Calculated properties

When PtSnO₄ (P2/c, no. 13) is calculated with r2SCAN meta-GGA, the largest eigenvalue of κ_lat (r2SCAN, phonon BTE, T = 300 K) is 43.65 W/(m K). When GaGeAs (Pmn2₁, no. 31) is calculated with r2SCAN+rVV10, the largest eigenvalue of κ_lat (r2SCAN, phonon BTE, T = 300 K) is 38.48 W/(m K).